First-principles data

Q: What does r²SCAN give for BaGe<sub>2</sub>O<sub>5</sub> (barium digermanate) (No. 64) (at 300 kelvin)?
A: The lattice thermal conductivity within one 100 nm grain (a) is 4.8 W/(m K), the lattice thermal conductivity within one 100 nm grain (b) is 3.4 W/(m K) and the lattice thermal conductivity within one 100 nm grain (c) is 1.6 W/(m K).

Task: estimate the r²SCAN result for Y<sub>2</sub>BiIrO<sub>8</sub> (No. 65) (at 300 kelvin).
Answer: lattice thermal conductivity within one 100 nm grain (a) 7.3 W/(m K), lattice thermal conductivity within one 100 nm grain (b) 6.0 W/(m K) and lattice thermal conductivity within one 100 nm grain (c) 12 W/(m K)

Q: What does r2SCAN+U give for BiMnIrO<sub>6</sub> (No. 102) (at 600 kelvin) (remark: metallic, and in good metals electrons carry most of the heat; the lattice part leaves out scattering by electrons, so may be too high)?
A: The lattice thermal conductivity within one 100 nm grain (a) is 1.9 W/(m K), the lattice thermal conductivity within one 100 nm grain (b) is 1.9 W/(m K) and the lattice thermal conductivity within one 100 nm grain (c) is 1.5 W/(m K).

Q: What does r2SCAN+rVV10 give for Ba5SeS4 (Immm) (at 600 K)?
A: The lattice thermal conductivity within one 100 nm grain (a) is 1.8 W/(m K), the lattice thermal conductivity within one 100 nm grain (b) is 1.7 W/(m K) and the lattice thermal conductivity within one 100 nm grain (c) is 1.5 W/(m K).

Q: What does r²SCAN give for ZnGa<sub>2</sub>Se<sub>4</sub> (zinc gallium selenide) (No. 111) (at 300 kelvin)?
A: The lattice thermal conductivity within one 100 nm grain (a) is 6.0 W/(m K), the lattice thermal conductivity within one 100 nm grain (b) is 6.0 W/(m K) and the lattice thermal conductivity within one 100 nm grain (c) is 4.1 W/(m K).

Q: What does r2SCAN+rVV10 give for InSeS (No. 14) (at 600 kelvin)?
A: The lattice thermal conductivity within one 100 nm grain (a) is 0.97 W/(m K), the lattice thermal conductivity within one 100 nm grain (b) is 0.65 W/(m K) and the lattice thermal conductivity within one 100 nm grain (c) is 1.0 W/(m K).

Task: estimate the r2SCAN+rVV10 result for ScInTe<sub>3</sub> (No. 36) (at 300 kelvin).
Answer: lattice thermal conductivity within one 100 nm grain (a) 2.7 W/(m K), lattice thermal conductivity within one 100 nm grain (b) 0.35 W/(m K) and lattice thermal conductivity within one 100 nm grain (c) 1.7 W/(m K)

Q: What does r²SCAN give for Gd<sub>2</sub>SiO<sub>4</sub>Te (No. 57) (at 600 kelvin)?
A: The lattice thermal conductivity within one 100 nm grain (a) is 1.2 W/(m K), the lattice thermal conductivity within one 100 nm grain (b) is 1.6 W/(m K) and the lattice thermal conductivity within one 100 nm grain (c) is 1.0 W/(m K).

Task: estimate the r²SCAN result for EuSnF<sub>7</sub> (No. 4) (at 300 kelvin).
Answer: lattice thermal conductivity within one 100 nm grain (a) 0.87 W/(m K), lattice thermal conductivity within one 100 nm grain (b) 1.0 W/(m K) and lattice thermal conductivity within one 100 nm grain (c) 0.82 W/(m K)

Q: What does r²SCAN give for Cu<sub>3</sub>AsSe<sub>2</sub>S<sub>2</sub> (No. 42) (at 300 kelvin)?
A: The lattice thermal conductivity within one 100 nm grain (a) is 2.2 W/(m K), the lattice thermal conductivity within one 100 nm grain (b) is 2.2 W/(m K) and the lattice thermal conductivity within one 100 nm grain (c) is 1.6 W/(m K).

Task: estimate the r²SCAN result for LaGaOS2 (Pbcm) (at 300 K).
Answer: lattice thermal conductivity within one 100 nm grain (a) 1.7 W/(m K), lattice thermal conductivity within one 100 nm grain (b) 1.9 W/(m K) and lattice thermal conductivity within one 100 nm grain (c) 2.5 W/(m K)

Task: estimate the r²SCAN result for Zn<sub>2</sub>TaN<sub>3</sub> (No. 36) (at 600 kelvin).
Answer: lattice thermal conductivity within one 100 nm grain (a) 6.0 W/(m K), lattice thermal conductivity within one 100 nm grain (b) 6.1 W/(m K) and lattice thermal conductivity within one 100 nm grain (c) 7.3 W/(m K)

Task: estimate the r2SCAN+U result for SrCo6O11 (P63/mmc) (at 300 K).
Answer: lattice thermal conductivity within one 100 nm grain (a) 8.8 W/(m K), lattice thermal conductivity within one 100 nm grain (b) 8.8 W/(m K) and lattice thermal conductivity within one 100 nm grain (c) 5.9 W/(m K)

Q: What does r²SCAN give for BaAu<sub>2</sub>GeS<sub>4</sub> (No. 20) (at 600 kelvin)?
A: The lattice thermal conductivity within one 100 nm grain (a) is 0.83 W/(m K), the lattice thermal conductivity within one 100 nm grain (b) is 0.30 W/(m K) and the lattice thermal conductivity within one 100 nm grain (c) is 0.29 W/(m K).

Task: estimate the r2SCAN+U result for LiLa<sub>2</sub>FeO<sub>6</sub> (No. 148) (at 300 kelvin).
Answer: lattice thermal conductivity within one 100 nm grain (a) 1.9 W/(m K), lattice thermal conductivity within one 100 nm grain (b) 1.9 W/(m K) and lattice thermal conductivity within one 100 nm grain (c) 2.7 W/(m K)

Task: estimate the r2SCAN+U result for CuMgCoO4 (Imma) (at 300 K).
Answer: lattice thermal conductivity within one 100 nm grain (a) 17 W/(m K), lattice thermal conductivity within one 100 nm grain (b) 16 W/(m K) and lattice thermal conductivity within one 100 nm grain (c) 16 W/(m K)

Q: What does r²SCAN give for LiNd2OsO6 (P21/c) (at 600 K)?
A: The lattice thermal conductivity within one 100 nm grain (a) is 1.7 W/(m K), the lattice thermal conductivity within one 100 nm grain (b) is 1.5 W/(m K) and the lattice thermal conductivity within one 100 nm grain (c) is 1.8 W/(m K).

Q: What does r²SCAN give for InAl<sub>2</sub>N<sub>3</sub> (No. 36) (at 300 kelvin)?
A: The lattice thermal conductivity within one 100 nm grain (a) is 13 W/(m K), the lattice thermal conductivity within one 100 nm grain (b) is 14 W/(m K) and the lattice thermal conductivity within one 100 nm grain (c) is 19 W/(m K).

Q: What does r²SCAN give for Cu<sub>2</sub>GaBS<sub>4</sub> (No. 82) (at 600 kelvin)?
A: The lattice thermal conductivity within one 100 nm grain (a) is 2.1 W/(m K), the lattice thermal conductivity within one 100 nm grain (b) is 2.1 W/(m K) and the lattice thermal conductivity within one 100 nm grain (c) is 2.0 W/(m K).

Task: estimate the r2SCAN+rVV10 result for MgGa2SnAs4 (I-42m) (at 300 K).
Answer: lattice thermal conductivity within one 100 nm grain (a) 6.7 W/(m K), lattice thermal conductivity within one 100 nm grain (b) 6.7 W/(m K) and lattice thermal conductivity within one 100 nm grain (c) 5.7 W/(m K)

Q: What does r²SCAN give for KLiYF<sub>5</sub> (KLYF) (No. 14) (at 300 kelvin)?
A: The lattice thermal conductivity within one 100 nm grain (a) is 1.8 W/(m K), the lattice thermal conductivity within one 100 nm grain (b) is 1.4 W/(m K) and the lattice thermal conductivity within one 100 nm grain (c) is 1.9 W/(m K).

Q: What does r²SCAN give for BaBiRuO6 (P312) (at 300 K)?
A: The lattice thermal conductivity within one 100 nm grain (a) is 3.2 W/(m K), the lattice thermal conductivity within one 100 nm grain (b) is 3.2 W/(m K) and the lattice thermal conductivity within one 100 nm grain (c) is 2.0 W/(m K).

Task: estimate the r2SCAN+rVV10 result for LaY<sub>2</sub>ScSe<sub>6</sub> (No. 146) (at 300 kelvin).
Answer: lattice thermal conductivity within one 100 nm grain (a) 1.0 W/(m K), lattice thermal conductivity within one 100 nm grain (b) 1.0 W/(m K) and lattice thermal conductivity within one 100 nm grain (c) 1.3 W/(m K)

Q: What does r²SCAN give for LiCdBO3 (P-6) (at 600 K)?
A: The lattice thermal conductivity within one 100 nm grain (a) is 1.8 W/(m K), the lattice thermal conductivity within one 100 nm grain (b) is 1.8 W/(m K) and the lattice thermal conductivity within one 100 nm grain (c) is 4.6 W/(m K).

Q: What does r²SCAN give for Ca<sub>2</sub>TaWN<sub>5</sub> (No. 36) (at 300 kelvin)?
A: The lattice thermal conductivity within one 100 nm grain (a) is 6.9 W/(m K), the lattice thermal conductivity within one 100 nm grain (b) is 1.4 W/(m K) and the lattice thermal conductivity within one 100 nm grain (c) is 1.6 W/(m K).

Task: estimate the r²SCAN result for PtP2O7 (P21/c) (at 600 K).
Answer: lattice thermal conductivity within one 100 nm grain (a) 2.3 W/(m K), lattice thermal conductivity within one 100 nm grain (b) 2.4 W/(m K) and lattice thermal conductivity within one 100 nm grain (c) 3.1 W/(m K)

Q: What does r²SCAN give for RbPt(SO4)2 (P-1) (at 300 K)?
A: The lattice thermal conductivity within one 100 nm grain (a) is 2.5 W/(m K), the lattice thermal conductivity within one 100 nm grain (b) is 0.63 W/(m K) and the lattice thermal conductivity within one 100 nm grain (c) is 0.96 W/(m K).

Q: What does r2SCAN+rVV10 give for Sr<sub>2</sub>CaAs<sub>2</sub> (No. 72) (at 600 kelvin)?
A: The lattice thermal conductivity within one 100 nm grain (a) is 0.85 W/(m K), the lattice thermal conductivity within one 100 nm grain (b) is 0.59 W/(m K) and the lattice thermal conductivity within one 100 nm grain (c) is 0.84 W/(m K).

Task: estimate the r2SCAN+U+rVV10 result for FeSn2(BO3)2 (C2/m) (at 300 K).
Answer: lattice thermal conductivity within one 100 nm grain (a) 2.5 W/(m K), lattice thermal conductivity within one 100 nm grain (b) 2.5 W/(m K) and lattice thermal conductivity within one 100 nm grain (c) 1.1 W/(m K)

Q: What does r²SCAN give for Nb<sub>2</sub>O<sub>3</sub> (niobium(III) oxide) (No. 148) (at 300 kelvin)?
A: The lattice thermal conductivity within one 100 nm grain (a) is 5.9 W/(m K), the lattice thermal conductivity within one 100 nm grain (b) is 5.9 W/(m K) and the lattice thermal conductivity within one 100 nm grain (c) is 6.8 W/(m K).

Task: estimate the r2SCAN+rVV10 result for PrTbYb2S6 (P21/m) (at 600 K).
Answer: lattice thermal conductivity within one 100 nm grain (a) 1.2 W/(m K), lattice thermal conductivity within one 100 nm grain (b) 2.2 W/(m K) and lattice thermal conductivity within one 100 nm grain (c) 1.4 W/(m K)

Q: What does r2SCAN+U give for Ba<sub>2</sub>Ni(BO<sub>3</sub>)<sub>2</sub> (No. 12) (at 300 kelvin)?
A: The lattice thermal conductivity within one 100 nm grain (a) is 2.9 W/(m K), the lattice thermal conductivity within one 100 nm grain (b) is 2.8 W/(m K) and the lattice thermal conductivity within one 100 nm grain (c) is 1.8 W/(m K).